Calculated properties

An interstitial H atom in cubic IrSbTe (P2₁3) was studied in r2SCAN+rVV10, where its binding energy of one added H atom equals -1.02 eV, its volume that one added H atom takes up equals 4.4 Å³ and its change of the cell's net moment with one H atom added equals 0.00 μB.